DFT results

Q: What does r2SCAN+rVV10 with HSE06 band edges give for P63/mmc CaIn2P2(0001) on Fd-3m Si(110), fit 4?
A: The valence-band offset (CaIn2P2 minus Si) is 0.577 eV and the conduction-band offset (CaIn2P2 minus Si) is 0.603 eV.

Q: What does r2SCAN+rVV10 with HSE06 band edges give for NiS (11-20) [R3m]/Y2SiO5 (20-1) [C2/c] (remark: this method failed a lab check: a barrier's change between two metals on one substrate)?
A: The barrier height ΦBn is 3.70 eV and the barrier height ΦBp is 2.86 eV.

Task: estimate the r2SCAN+rVV10 result for Sb (0001) deposited on LaOBr (001) (remark: this method failed a lab check: a work of adhesion's change between two substrates).
Answer: interfacial work of separation 0.190 J m⁻², effective work of adhesion min(W_sep, 2γ_metal) 0.186 J m⁻² and angle of contact 112 °

Q: What does r2SCAN+rVV10 give for CaO (100) [Fm-3m] grown on CdSiAs2 (110) [I-42d]?
A: The interfacial work of separation is 0.431 J m⁻², the shortest distance across the interface is 1.94 Å and the interface dipole Δ is -1.43 eV.